With MS-B86bl, we obtain for In5S7 (C2/m) a density of states N(E) averaged over approximately E_F ± 0.4 eV of 0.157 states/eV per atom.
With DFT-PBEsol, we obtain for manganese at the nickel position (Mn_Ni) (4-fold site) in trinickel tetrasulfide (I41/amd) (1 in every 12 substituted) a density of states N(E) averaged over approximately E_F ± 0.4 eV of 0.582 states/eV per atom.
Calculations on copper at the cobalt position (Cu_Co) in Al5Co (I4/mcm) (1 in every 4 substituted) with DFT-r2SCAN yield a density of states N(E) averaged over approximately E_F ± 0.4 eV of 0.288 states/eV per atom.
With v2-sregTM, we obtain for tungsten at the germanium position (W_Ge) in Hf2Ge (I4/mcm) (1 in every 8 substituted) a density of states N(E) averaged over approximately E_F ± 0.4 eV of 0.665 states/eV per atom.
With DFT (LDA), we obtain for neutral iron on the gallium site (Fe_Ga) in GaNiFe2 (P4/mmm) (32-atom host supercell) a density of states N(E) averaged over approximately E_F ± 0.4 eV of 0.917 states/eV per atom, a spin polarization near the Fermi level of -34.10 %, a total spin moment m_s of the cell of 41.34 μ_B and a maximum local spin moment of 2.413 μ_B.
With TASK, we obtain for copper at the nickel position (Cu_Ni) (next to 8 Ni and 5 Si) in Ni3IrSi2 (Pmc21) (1 in every 12 substituted) a density of states N(E) averaged over approximately E_F ± 0.4 eV of 0.242 states/eV per atom.
Calculations on nitrogen at the sulfur position (N_S) (next to 3 Nb) in MoNbS2Se2 (Imm2) (1 in every 8 substituted) with vdW-DF yield a density of states N(E) averaged over approximately E_F ± 0.4 eV of 0.297 states/eV per atom.
Calculations on Au substituting for Zn (4-fold site) in Ba2AgZn3Sb4 (C222) (1 in 9) with DFT-PBEsol yield a density of states N(E) averaged over approximately E_F ± 0.4 eV of 0.241 states/eV per atom.
Calculations on a neutral indium-site vacancy (V_In) in AlInMg (I4mm) (27-atom host supercell) with N12-SX yield a density of states N(E) averaged over approximately E_F ± 0.4 eV of 0.368 states/eV per atom.
With DFT-r2SCAN, we obtain for cubic Laves phase LaAl2 (Fd-3m) a density of states N(E) averaged over approximately E_F ± 0.4 eV of 0.556 states/eV per atom.
With DFT-PBEsol, we obtain for a neutral gold-site vacancy (v_Au) (next to 12 Au) in Au4V (Fmmm) (30-atom host supercell) a density of states N(E) averaged over approximately E_F ± 0.4 eV of 0.675 states/eV per atom, a spin polarization near the Fermi level of 0.32 %, a total spin moment m_s of the cell of 0.226 μ_B and a maximum local spin moment of 1.289 μ_B.
Calculations on Mo2Ir3Rh3 (P-6m2) with HISS yield a density of states N(E) averaged over approximately E_F ± 0.4 eV of 0.540 states/eV per atom.
Calculations on Sc3AsSe2 (C2/m) with DFT-r2SCAN yield a density of states N(E) averaged over approximately E_F ± 0.4 eV of 0.479 states/eV per atom.
Calculations on a neutral silver-site vacancy (V_Ag) (site 1 of 3) in SnAg5Se6 (C2/m) (36-atom host supercell) with r2SCAN+rVV10 yield a density of states N(E) averaged over approximately E_F ± 0.4 eV of 0.428 states/eV per atom.
Calculations on a neutral oxygen-site vacancy (v_O) in A-site-ordered perovskite V4Cu3AgO12 (40-atom host supercell) with DFT-PBEsol yield a density of states N(E) averaged over approximately E_F ± 0.4 eV of 0.361 states/eV per atom, a spin polarization near the Fermi level of 22.29 %, a total spin moment m_s of the cell of 1.739 μ_B and a maximum local spin moment of 0.391 μ_B.
With DFT-PBEsol, we obtain for Co7Ti5 (P-3m1) a density of states N(E) averaged over approximately E_F ± 0.4 eV of 1.312 states/eV per atom, a spin polarization near the Fermi level of -6.87 %, a G_VRH of 83.52 GPa, a Hill Young's modulus E_H of 220.6 GPa, an elastic constant C11 of 345.7 GPa and an elastic constant C12 of 115.6 GPa.